Computed values

According to r²SCAN, Ga3SiCN3 (Pm) has a density of 5.41 g cm⁻³, an energy above the convex hull of competing phases of 186 meV/atom and an energy of cohesion of 4.86 eV/atom.
According to r²SCAN, La2PtGe (Amm2) has a density of 8.55 g cm⁻³, an energy above the convex hull of competing phases of 29 meV/atom, an energy of cohesion of 5.46 eV/atom and a density of states at the Fermi level of 0.38 per eV per atom.